DFT results

- Co₃Se₄, (001)-oriented slab, about 11 Å thick: DFT-LDA work function φ 5.27 eV
- α-quartz SiO₂, (0001) surface, 7.3 Å film: MACE-MPA-0 (machine-learned potential) E_surf 2.20 J m⁻²; vs expt.: SiO2 (quartz, P3121): mean surface energy 0.78 J/m² (powder)
- Al₃GaSb₄ (space group P4̄3m, #215): PET-OMat-S (machine-learned potential) VRH shear modulus G 28.99 GPa, VRH Young's modulus 72.56 GPa, enthalpy of mixing ΔH_mix from the F4̄3m end members GaSb and AlSb 1.684 meV/atom, ν (Hill average) 0.252, Vickers hardness HV from an empirical formula 4.378 GPa, polycrystalline P-wave velocity 4.463 km s⁻¹
- Cd5HgS3Se3 (space group Pm): DFT (PBE) mean nearest-neighbour (NN) distance of selenium for a coordination number of 4 2.677 angstrom
- Al₄SbAs₃ (space group P4̄3m, #215): DFT (PBE) electron band mass 0.13 m_0
- chalcopyrite-type ZnGeP₂, neutral P on the Ge site, 32-atom cell, from the pure elements: PET-OMat-S (machine-learned potential) ΔEf 0.89 eV
- SrCaZnN₂ (space group Cmcm, #63): MACE-MPA-0 (machine-learned potential) vt (polycrystal) 2.940 km s⁻¹, Debye temperature from elastic constants 373.1 K
- kappa-carbide Fe₃AlC: DFT (r2SCAN) (remark: doubtful) mean atomic volume 10.9 Å3/atom